Simulation summary

## cubic CoCu₄Sn (F4̄3m, no. 216)
r²SCAN results
remark: not the ground state; doubtful
maximum local spin moment: 1.931 μB

## paramontroseite vanadium dioxide
HSE06 results
maximum local spin moment: 0.890 μB

## tetragonal NaPVO₄ (I4̄, no. 82), at the lattice parameters of NaBVO₄
r2SCAN+D3(BJ) results
maximum local spin moment: 2.222 μB

## FeNO2F6 (Cmmm), at 6 GPa
rVV10 results
maximum local spin moment: 2.184 μB